Task: estimate the optB86b-vdW result for tetragonal Pb$_4$AgAu [P4/mmm].
Answer: density of states within about 0.2 eV of the Fermi level 0.605 states/eV per atom